Crystal & Symmetry & System & Theory & Remark & Result \\
\hline
Co2PbGe2 & P-3m1 & - & SevenNet-l3i5 (machine-learned potential) & - & heat of formation 0.12 eV atom⁻¹ \\
Sr2NF (strontium nitride fluoride) & R-3m & - & PET-MAD-S 1.6 (machine-learned potential) & - & c44 37.47 GPa; ν_VRH 0.208; longitudinal sound velocity vl (polycrystalline) 4.981 km s⁻¹; polycrystalline shear wave velocity 3.023 km s⁻¹; elastic Debye temperature θD 372.3 K \\
PtAu2 & C2/m & - & DFT-r2SCAN & without LO-TO splitting & highest-frequency Γ mode without LO–TO splitting 159 1/cm \\
In3AlAs4 & P3m1 & +0.75% biaxial strain parallel to (0001) & r2SCAN+D3(BJ)-ATM & - & volume per atom 27.0 Å³ per atom \\